Simulation summary

Q: What does r2SCAN meta-GGA give for an O atom (bonded to 1 In and 2 Ga; 3.42 Å from the defect) at an O vacancy (charge 0; the missing O was bonded to 1 In, 1 Ga and 2 Zn; nearest metals Ga at 1.5 Å, Zn at 1.8 Å, In at 2.3 Å, Zn at 2.6 Å and Ga at 3.4 Å) in a-InGaZnO$_4$ (cooling rate 270 K/ps) (remark: not checked against measurements; a learned potential made the glass; the structure isn't a minimum in HSE06; includes a lasting rearrangement of the glass; with the core hole its sign may differ)?
A: The initial-state O 1s core-level shift (CLS) from the mean O binding energy in the defect-free film is -0.11 eV and the O 1s BE shift (initial state only, same atom, defective minus pristine) is -0.10 eV.

Task: estimate the r2SCAN meta-GGA result for an O atom (bonded to 2 Ga and 1 Zn; 2.88 Å from the defect) at interstitial H (charge -1; as a hydroxyl; nearest metals Zn at 2.4 Å, Zn at 2.5 Å, Zn at 2.6 Å, In at 2.8 Å and Zn at 3.1 Å) in amorphous multicomponent oxide with In, Ga and Zn cations in a mole ratio of 1:1:2 (remark: not checked against measurements; a learned potential made the glass; it may ionize in a larger cell; metals trap two of the electrons, and in HSE06 such forms are almost never as stable as charge +1; without the cell's charged background, about 0.2 eV higher per unit of positive charge; with the core hole its sign may differ).
Answer: initial-state O 1s core-level shift (CLS) from the mean O binding energy in the defect-free film -0.27 eV and O 1s BE shift (initial state only, same atom, defective minus pristine) -0.20 eV

Q: What does r2SCAN meta-GGA give for an O atom (bonded to 4 Zn; 2.79 Å from the defect) at an O vacancy holding one H (charge -1; as H on metal; the missing O was bonded to 4 Zn; nearest metals Zn at 1.8 Å, Zn at 1.9 Å, Zn at 2.2 Å, Zn at 2.8 Å and Zn at 3.4 Å) in amorphous In-Zn oxide (In:Zn = 1:5) (remark: not checked against measurements; a learned potential made the glass; it may ionize in a larger cell; metals trap two of the electrons, and in HSE06 such forms are almost never as stable as charge +1; without the cell's charged background, about 0.2 eV higher per unit of positive charge; with the core hole its sign may differ)?
A: The initial-state O 1s core-level shift (CLS) from the mean O binding energy in the defect-free film is 0.32 eV and the O 1s BE shift (initial state only, same atom, defective minus pristine) is 0.20 eV.

Q: What does r2SCAN meta-GGA give for an O atom (bonded to 2 In and 1 Ga; 3.74 Å from the defect) at interstitial H (charge -1; as H on metal; nearest metals Ga at 1.9 Å, In at 2.0 Å, Zn at 2.5 Å, In at 3.0 Å and In at 3.1 Å) in amorphous In-Ga-Zn oxide (In:Ga:Zn = 2:1:1) (remark: not checked against measurements; a learned potential made the glass; usually not the lowest form at this charge; without the cell's charged background, about 0.2 eV higher per unit of positive charge; with the core hole its sign may differ)?
A: The initial-state O 1s core-level shift (CLS) from the mean O binding energy in the defect-free film is -0.21 eV and the O 1s BE shift (initial state only, same atom, defective minus pristine) is -0.43 eV.

Q: What does r2SCAN meta-GGA give for an O atom (bonded to 2 In, 1 Ga and 1 Zn; 3.30 Å from the defect) at an O vacancy holding one H (charge -1; as H on metal; the missing O was bonded to 3 In and 1 Zn; nearest metals In at 1.7 Å, In at 2.1 Å, In at 2.5 Å, In at 2.7 Å and Zn at 3.7 Å) in amorphous In-Ga-Zn oxide (In:Ga:Zn = 3:1:2) (remark: not checked against measurements; a learned potential made the glass; it may ionize in a larger cell; metals trap two of the electrons, and in HSE06 such forms are almost never as stable as charge +1; without the cell's charged background, about 0.2 eV higher per unit of positive charge; with the core hole its sign may differ)?
A: The initial-state O 1s core-level shift (CLS) from the mean O binding energy in the defect-free film is -0.22 eV and the O 1s BE shift (initial state only, same atom, defective minus pristine) is 0.01 eV.

Task: estimate the r2SCAN meta-GGA result for an O atom (bonded to 1 Ga and 3 Zn; to 1 Ga and 2 Zn without the defect; 3.02 Å from the defect) at an O vacancy (charge 0; the missing O was bonded to 3 Ga; nearest metals Ga at 1.5 Å, Ga at 1.7 Å, Ga at 2.7 Å, Zn at 3.1 Å and Zn at 3.2 Å) in amorphous Ga-Zn oxide (Ga:Zn = 1:1) (remark: not checked against measurements; a learned potential made the glass; with the core hole its sign may differ).
Answer: initial-state O 1s core-level shift (CLS) from the mean O binding energy in the defect-free film -0.10 eV and O 1s BE shift (initial state only, same atom, defective minus pristine) 0.24 eV

Task: estimate the r2SCAN meta-GGA result for an O atom (bonded to 2 In, 1 Ga and 1 Zn; 3.74 Å from the defect) at interstitial H (charge -1; as H on metal; nearest metals In at 1.9 Å, Zn at 2.0 Å, In at 2.0 Å, Ga at 3.2 Å and In at 3.5 Å) in amorphous multicomponent oxide with In, Ga and Zn cations in a mole ratio of 4:1:1 (remark: not checked against measurements; a learned potential made the glass; usually not the lowest form at this charge; without the cell's charged background, about 0.2 eV higher per unit of positive charge; with the core hole its sign may differ).
Answer: initial-state O 1s core-level shift (CLS) from the mean O binding energy in the defect-free film -0.05 eV and O 1s BE shift (initial state only, same atom, defective minus pristine) -0.04 eV

Task: estimate the r2SCAN meta-GGA result for an O atom (of a hydroxyl; neighbours Ga at 1.85 Å (which has 4 O), Zn at 1.95 Å (4 O); H at 1.008 Å; 1.01 Å from the defect) at interstitial H (charge -1; as a hydroxyl; nearest metals Zn at 2.4 Å, Ga at 2.5 Å, Zn at 2.6 Å, Ga at 2.7 Å and Zn at 2.7 Å) in amorphous multicomponent oxide with In, Ga and Zn cations in a mole ratio of 1:2:1 (remark: not checked against measurements; a learned potential made the glass; it may ionize in a larger cell; metals trap two of the electrons, and in HSE06 such forms are almost never as stable as charge +1; without the cell's charged background, about 0.2 eV higher per unit of positive charge; with the core hole its sign may differ).
Answer: initial-state O 1s core-level shift (CLS) from the mean O binding energy in the defect-free film -0.10 eV and O 1s BE shift (initial state only, same atom, defective minus pristine) -0.28 eV

Q: What does r2SCAN meta-GGA give for an O atom (bonded to 1 Ga and 3 Zn; 2.92 Å from the defect) at interstitial H (charge -1; as H on metal; nearest metals Zn at 1.6 Å, Zn at 1.6 Å, Zn at 2.6 Å, Zn at 2.8 Å and Zn at 3.5 Å) in amorphous Ga-Zn oxide (Ga:Zn = 1:2) (remark: not checked against measurements; a learned potential made the glass; usually not the lowest form at this charge; includes a lasting rearrangement of the glass; without the cell's charged background, about 0.2 eV higher per unit of positive charge; with the core hole its sign may differ)?
A: The initial-state O 1s core-level shift (CLS) from the mean O binding energy in the defect-free film is 0.10 eV and the O 1s BE shift (initial state only, same atom, defective minus pristine) is 0.11 eV.